The (110) facet of Pd₃ZnIn₂ (P4/mmm, tetragonal) (11.2 Å thick film) was studied in r²SCAN+SOC (remark: doubtful), where its average DOS within approximately ±0.2 eV of the Fermi level equals 0.381 states/eV per atom.
Within r²SCAN+SOC, Au₂AgZn₄ (R3̄m, rhombohedral) is found to have an average DOS within approximately ±0.2 eV of the Fermi level of 0.268 states/eV per atom.
Within DFT (r2SCAN), the (110) facet of HfZr₂NbN₄ (P4/mmm, tetragonal) (11.2 Å thick film) is found to have an average DOS within approximately ±0.2 eV of the Fermi level of 0.326 states/eV per atom.
The (010) surface of Sc2MnFeCGe2 (Cm) (5.5 Å film) was studied in DFT (LDA), where its average DOS within approximately ±0.2 eV of the Fermi level equals 0.858 states/eV per atom, its spin polarization ratio near the Fermi energy equals -7.72 % and its maximum spin magnetic moment on a single atom equals 1.972 Bohr magnetons.